Simulation summary

1. OH-terminated α-cristobalite SiO2(101) with 4.9 single Si-OH groups per nm², band of the antisymmetric Hf-O stretch of OH bonded to Hf (one mode per cell) at the reacting site before the step Hf-O-H* + Ti(OMe)4 → Hf-O-Ti(OMe)3* + MeOH (earlier: HfCl4 binds at O-H and loses Cl as HCl, then H2O replaces the grafted group's Cl with OH, releasing HCl (three times)), 1.6 nm² cell: DFT-PBEsol (remark: not checked against measurements; less sure, as it couples to atoms that were held; rough, from few k-points) infrared intensity (per cell, summed over both in-plane directions) 250 km/mol